DFT results

compound	space group	theory	remark	ΔH_mix relative to Sr5MgS6 (C2/m) and Sr5MgSe6 (C2/m) [meV/atom]
Sr5MgSeS5	Cm, no. 8	PBEsol+D3(BJ)	doubtful: it includes the strain energy of another functional's geometry	3.307